{"compound": "Ir₅MnV₄", "space_group": "P4/mmm", "method": "SevenNet-l3i5 (machine-learned potential)", "Voigt–Reuss–Hill shear modulus [GPa]": 114.7, "polycrystalline Young's modulus (Hill) [GPa]": 302.9, "elastic modulus C11 [GPa]": 442.4, "elastic modulus C12 [GPa]": 147.9, "elastic modulus C13 [GPa]": 236.5, "elastic modulus C33 [GPa]": 408.8}
{"compound": "Ag₆CdHg₂S₆Se₆Sn₃", "space_group": "P1", "method": "PET-OMAD-S (machine-learned potential)", "Voigt–Reuss–Hill shear modulus [GPa]": 13.18, "polycrystalline Young's modulus (Hill) [GPa]": 36.37, "highest zone-center phonon frequency of the computed cell [cm⁻¹]": 324.6, "mixing energy relative to Ag₂HgSnS₂Se₂ and Ag₂CdSnS₂Se₂ in the P1 structure [meV/atom]": 0.220, "Hill-averaged Poisson ratio": 0.380, "longitudinal wave velocity of the polycrystalline aggregate [km s⁻¹]": 3.391}
{"compound": "AgCu₂Pt", "space_group": "P4/mmm", "method": "EAM (force field)", "remark": "doubtful: it relaxed to a cell whose proportions differ from the given one's by over 8%", "Voigt–Reuss–Hill shear modulus [GPa]": 47.91, "polycrystalline Young's modulus (Hill) [GPa]": 128.2, "elastic modulus C11 [GPa]": 212.2, "elastic modulus C12 [GPa]": 75.67, "elastic modulus C13 [GPa]": 112.3, "elastic modulus C33 [GPa]": 165.3}
{"compound": "Ta₃W", "space_group": "P4/mmm", "method": "EAM (force field)", "Voigt–Reuss–Hill shear modulus [GPa]": 82.46, "polycrystalline Young's modulus (Hill) [GPa]": 219.6, "enthalpy of mixing ΔH_mix with respect to pure Im-3m tungsten and Im-3m tantalum [meV/atom]": -5.564, "Hill-averaged Poisson ratio": 0.331, "longitudinal wave velocity of the polycrystalline aggregate [km s⁻¹]": 4.336, "speed of sound (shear waves, polycrystal) [km s⁻¹]": 2.177}